First-principles data

At the r2SCAN level, tetragonal Sr2MgAg in P4/mmm shows a 400–700 nm absorption cross section per volume of a sphere in water in the small-particle limit of 32 μm²/μm³ and a 700–1350 nm absorption cross section per volume of a sphere in water in the small-particle limit of 12 μm²/μm³. At the r2SCAN level, tetragonal La2Pt3Ga4Al in P-4m2 shows a 5d orbital population per La atom (occupied states) of 2.0, a centroid of the occupied La 5d PDOS (E_F = 0) of -2.56 eV, a 4f orbital population per La atom (occupied states) of 0.2, a centroid of the occupied La 4f PDOS (E_F = 0) of -1.88 eV, a 5d orbital population per Pt atom (occupied states) of 8.9 and a centroid of the occupied Pt 5d PDOS (E_F = 0) of -3.51 eV. At the r2SCAN level, monoclinic CuHgH2F6 in P21/c shows a H–F nearest-neighbor distance of 1.04 Å, a Cu–F nearest-neighbor distance of 1.91 Å and a Hg–F nearest-neighbor distance of 2.12 Å. At the r2SCAN+rVV10 level, triclinic C10H9ClO2 in P-1 shows a 2p orbital population per C atom (occupied states) of 2.7, a barycentre of the filled part of the C 2p band referenced to the valence band edge E_v of -4.75 eV, a 1s orbital population per H atom (occupied states) of 0.6, a barycentre of the filled part of the H 1s band referenced to the valence band edge E_v of -5.45 eV, a 2p orbital population per O atom (occupied states) of 4.6 and a barycentre of the filled part of the O 2p band referenced to the valence band edge E_v of -4.39 eV. At the HSE06 level, monoclinic Na2NiV2O4F6·2H2O in P21/c shows a theoretical direct band gap of 4.22 eV. According to r2SCAN, CrCo5 in C2/m has an atomic volume of 11 Å3/atom. According to r2SCAN with spin–orbit coupling, monoclinic MgSb2Te4 in C2/m has a spin splitting ΔE_VB of 0.00 meV, an α (VB spin splitting) of 0.00 eV Å, a conduction-band spin splitting Δ_c of 0.00 meV and a conduction-band spin-splitting constant α of 0.00 eV Å. At the r2SCAN level, monoclinic TiAu6In in C2/m shows an atomic volume of 18 Å3/atom. At the r2SCAN level, cubic MgTiRuIr in F-43m shows an unscreened intraband plasma energy of 5.40 eV, a lowest bulk plasmon energy of 9.99 eV, a solar absorptance α_s (opaque) of 44 %, a visible light transmission (VLT) through a 10 nm film of 23 % and a mean imaginary dielectric constant ε₂ due to interband transitions at wavelengths of 800 to 2500 nm of 23. At the r2SCAN level, tetragonal MgW2Rh9 in P4/mmm (remark: metallic, and in good metals electrons carry most of the heat) shows a bulk modulus divided by modulus of rigidity of 1.78, a longitudinal elastic wave velocity (v_l) of 5.86 km/s, a v_t of 3.32 km/s, a v_m of 3.69 km/s, a θ_Debye of 454 K and a κ_ph,min of 1.2 W/(m·K). According to r2SCAN+rVV10, K4HfSe4 in P42/nmc has an electron effective mass of 0.63 m0. According to r2SCAN, trigonal Eu3P6O6N8 in P-3 has a V_zz at the P nucleus of 4.47 ×10²¹ V/m², a (V_xx − V_yy)/V_zz at the P site of 0.18, a V_zz at the O nucleus of 8.14 ×10²¹ V/m², a (V_xx − V_yy)/V_zz at the O site of 0.13, an O NQCC (absolute value) of 5.04 MHz and a highest zero-field quadrupole resonance frequency of the O nuclei of 1.51 MHz. According to r2SCAN, monoclinic BaCaAg in P21/c has a closest Ag–Ag contact distance of 3.11 Å, a Ca–Ag nearest-neighbor distance of 3.15 Å and a Ba–Ag nearest-neighbor distance of 3.39 Å. According to r2SCAN, monoclinic SrZnUO5 in C2/c has an energy separation between the two highest valence bands of 0.26 eV. According to r2SCAN, orthorhombic Fe2Co3Al in Cmmm has an average Fe Bader charge of 0.26 e, an average Co Bader charge of -0.80 e and an average Al Bader charge of 1.88 e. According to r2SCAN, monoclinic La2(CN2)3 in C2/m has an elastic stiffness constant C11 of 123 GPa, an elastic stiffness constant C12 of 50.1 GPa, an elastic stiffness constant C13 of 65.8 GPa, an elastic stiffness constant C22 of 112 GPa, an elastic stiffness constant C23 of 67.8 GPa and an elastic stiffness constant C33 of 283 GPa. According to r2SCAN, the 99Ru Mössbauer spectrum of tetragonal Y2CoRuSi2 in P-4m2 has a δ(Ru) relative to metallic Ru of -0.14 mm/s, a Ru Mössbauer quadrupole coupling constant e²qQ of 0.17 mm/s, a V_zz at the Ru nucleus of 2.17 ×10²¹ V/m² and a (V_xx − V_yy)/V_zz at the Ru site of 0.00. According to r2SCAN, tetragonal ScSnO2F in P4mm has an E_above_hull of 128 meV per atom, a cohesive energy of 5.65 eV atom⁻¹, a volumetric mass density of 4.85 g/cm3 and a SOC-corrected formation energy of -2.873 eV atom⁻¹. According to r2SCAN, orthorhombic LaScSi4 in Pbam has a closest Si–Si contact distance of 2.29 Å, a Sc–Si nearest-neighbor distance of 2.82 Å and a La–Si nearest-neighbor distance of 3.20 Å. According to r2SCAN, Cu2FeGa in P4/mmm has a V_zz at the Cu nucleus of -3.17 ×10²¹ V/m², a (V_xx − V_yy)/V_zz at the Cu site of 0.84, a Cu NQCC (absolute value) of 16.9 MHz, a highest zero-field quadrupole resonance frequency of the Cu nuclei of 9.37 MHz, a V_zz at the Fe nucleus of 0.39 ×10²¹ V/m² and a (V_xx − V_yy)/V_zz at the Fe site of 0.00. According to r2SCAN+rVV10, monoclinic C6H4CdN4S2 in P21/m has a V_zz at the Cd nucleus of 6.03 ×10²¹ V/m², a (V_xx − V_yy)/V_zz at the Cd site of 0.74, a V_zz at the S nucleus of 20.7 ×10²¹ V/m², a (V_xx − V_yy)/V_zz at the S site of 0.23, a S NQCC (absolute value) of 34.8 MHz and a highest zero-field quadrupole resonance frequency of the S nuclei of 17.6 MHz. At the r2SCAN level, tetragonal NbPd9Au2 in P4/mmm shows a Fermi-level DOS including spin-orbit effects of 0.76 per eV per atom. According to r2SCAN, cubic CoNiCuGa in F-43m has an interband imaginary permittivity ε″ at 3 eV of 7.6 and an interband imaginary permittivity ε″ at 5 eV of 7.5. At the r2SCAN level, orthorhombic HfGe2 in Fddd shows a real permittivity ε′ at 633 nm of 1.9 and an absorptive part ε_2 of the complex permittivity for 633 nm light of 24.